Within SevenNet-0 (machine-learned potential), Al6 Cu1 (I4/mmm) ((001) biaxial strain, ε_∥ = -2.25%, ε_⊥ = 0) is found to have an energy relative to the unstrained cell of 9.820 meV/atom and a mean in-plane stress, positive in tension of -4.722 GPa.
dinickel germanide (Ni2Ge) (P6_3/mmc) (uniaxial [11-20] strain of -1.6%) was studied in PBEsol, where its density of states within about 0.2 eV of the Fermi level equals 0.604 states/eV per atom, its energy relative to the unstrained cell equals 1.368 meV/atom and its uniaxial stress, positive in tension equals -2.197 GPa.